compound, symmetry, method, magnetic moment [μ_B/atom]
rutile GeO2, -, DFT-LDA, 0.00
Cu5Au4Al, P4/m, r2SCAN meta-GGA, 0.00